First-principles data

## InB₃N₄ (P4̄m2)
PET-OMat-S (machine-learned potential) results
bulk modulus: 274 GPa

## MgZn4S5 (I-4)
r²SCAN+D4 results
theoretical band gap: 3.0 eV

## Na3LuBrCl5 (P1)
r2SCAN results
lowest optical phonon at the zone centre (negative if imaginary): 60.96 cm⁻¹
mean electronic relative permittivity: 2.609
long-wavelength refractive index (mean over directions): 1.615

## ZrTiN₂ (C2/m)
PBEsol+DMFT results
largest lasting moment of a d shell in the paramagnet: 0.088 μB
largest instantaneous moment of a d shell: 1.415 μB
mass enhancement of the quasiparticles: 1.124

## Y₂ScAg₃ (P4/mmm)
r2SCAN results
density: 6.729 g/cm³
mean distance to the nearest neighbour: 3.043 Å
lattice constant a: 3.554 Å
lattice constant c: 10.67 Å
mean distance from the Ag site to its first shell of neighbours: 3.228 Å

## SrNiSn3 (Fmm2)
AM05 results
density of states within about 0.4 eV of the Fermi level: 0.373 states/eV per atom

## FrCs3Cl4 (Cmmm)
r2SCAN results
formation energy: -2.2 eV/atom

## InGa₂Te₂ (Cm)
PBEsol results
volume: 26 Å³/atom